Simulation summary

Formula & Case & Method & Remark & Stable charge state at the a-InGaZnO$_{4}$ VBM [e] & Stable charge q with the Fermi energy at the amorphous InGaZnO$_{4}$ conduction-band edge [e] \\
\hline
model 2 of the a-SiO$_{2}$/a-InGaZnO$_{4}$ interface with a nearby O vacancy and added H & 1.8 Å into the a-SiO$_{2}$ from interface 2 & TASK & one site in one model; shallow levels aren't counted; the passivant doesn't stay bonded at the defect; includes a wider rearrangement of the stack; its depth differs with its charge & 3 & 1 \\
N on O's site near the interface of amorphous Al2O3 on amorphous InGaZnO4 & 2.7 Å into the amorphous InGaZnO4 from interface 2 & HISS & one site in one model; shallow levels aren't counted; includes a wider rearrangement of the stack & 3 & -1 \\